Simulation summary

compound  space group  case  functional  average outward movement of the atoms coordinating the defect site [Å]  maximum atomic displacement in the host lattice [Å]
MgZnSiGeO₆  R3, no. 146  neutral antisite germanium on the magnesium sublattice, supercell of 40 atoms  PBE  0.109  0.147
TiWAl₆  P4/mmm, no. 123  neutral tungsten vacancy defect, supercell of 32 atoms  PBE  -0.014  0.101
ordered W₀.₇₅Mo₀.₂₅  P2/m, no. 10  neutral molybdenum vacancy defect, supercell of 32 atoms  PBEsol  -0.016  0.030
W2Mo2SSe7  P3m1  neutral S-on-Se antisite (site 2 of 7), 36-atom cell  PBE+D3(BJ)  -0.036  0.036
Ga₃AlN₂As₂  Cmm2, no. 35  neutral antisite nitrogen on the arsenic sublattice, supercell of 32 atoms  PBEsol  -0.357  0.395
Te₆O₁₁Br₂  Cmcm, no. 63  neutral oxygen vacancy defect (site 1 of 4), supercell of 38 atoms  PBE+D3(BJ)  -0.145  0.155
LaAlO₃  I4/mcm, no. 140  neutral lanthanum vacancy defect, supercell of 40 atoms  PBE  0.091  0.306
FePtNi  Cm, no. 8  neutral nickel vacancy defect (next to 3 Fe, 3 Ni and 6 Pt), supercell of 36 atoms  PBE  -0.020  0.065
pyrite-type OsS2  Pa-3  neutral Os-on-S antisite, 24-atom cell  PBE  0.028  0.118
Ga₂AsBi  P-4m2, no. 115  neutral antisite arsenic on the bismuth sublattice, supercell of 32 atoms  PBE  -0.185  0.186
ordered TaAs₀.₅P₀.₅  Imm2, no. 44  neutral phosphorus vacancy defect, supercell of 36 atoms  PBE  0.011  0.061
TiNiCu  I4mm, no. 107  neutral copper vacancy defect, supercell of 27 atoms  PBE  -0.030  0.555
Ga₂Al₅As₇  P1, no. 1  neutral antisite gallium on the aluminum sublattice (site 3 of 3), supercell of 28 atoms  PBEsol  0.006  0.006
GeSi5  C2/m  neutral Si vacancy (site 3 of 3), 36-atom cell  PBEsol  -0.252  0.447
LaPd₂Sb₂  P4/nmm, no. 129  neutral antisite antimony on the palladium sublattice (4-fold site), supercell of 30 atoms  PBEsol  0.310  0.336
NbVN₂  P-6, no. 174  neutral antisite niobium on the vanadium sublattice (site 2 of 3), supercell of 36 atoms  PBEsol  0.044  0.045
Hf4Se3Te5  P3m1  neutral Te-on-Se antisite (site 3 of 3), 36-atom cell  PBE+D3(BJ)  0.079  0.086
TiSiC₂  R3m, no. 160  neutral titanium vacancy defect, supercell of 28 atoms  PBEsol  0.031  0.205
SnSi3  R3m  neutral Si-on-Sn antisite, 28-atom cell  PBE  -0.180  0.181
InGaO₃  R3c, no. 161  neutral gallium vacancy defect, supercell of 40 atoms  r²SCAN  0.198  0.300
B2 ScRh  Pm-3m  neutral Rh-on-Sc antisite, 32-atom cell  r²SCAN  0.048  0.136
LiAl₅O₈  Pmna, no. 53  neutral oxygen vacancy defect (site 2 of 3), supercell of 28 atoms  PBEsol  -0.033  0.159
ordered InP₀.₅As₀.₅  P-4m2, no. 115  neutral phosphorus vacancy defect, supercell of 32 atoms  r²SCAN  -0.224  0.246
InGa3As2Sb2  Amm2  neutral Ga vacancy (site 1 of 2), 32-atom cell  PBE  -0.247  0.334
SiO₂  Pna2₁, no. 33  neutral oxygen vacancy defect (site 1 of 2), supercell of 24 atoms  PBE  -0.302  0.679
MgZn₂O₃  P2₁, no. 4  neutral magnesium vacancy defect, supercell of 24 atoms  PBE  0.223  0.256
ordered Ga₀.₅Al₀.₅Sb  C2/m, no. 12  neutral aluminum vacancy defect, supercell of 32 atoms  r²SCAN  -0.005  0.346
scheelite-type ZrSiO₄  -  neutral oxygen vacancy defect, supercell of 24 atoms  r²SCAN  -0.191  0.194
LaAuGe  P63mc  neutral Ge vacancy, 24-atom cell  PBE  -0.041  0.082
PbSe  I4/mmm, no. 139  neutral selenium vacancy defect, 32-atom simulation cell, +1% equibiaxial strain parallel to (001)  PBEsol  -0.035  0.064
Ta₂F  Fmmm, no. 69  neutral fluorine vacancy defect, supercell of 36 atoms  PBEsol  0.282  0.282
A-La₂O₃  -  neutral oxygen vacancy defect (4-fold site), supercell of 30 atoms  PBEsol  0.070  0.117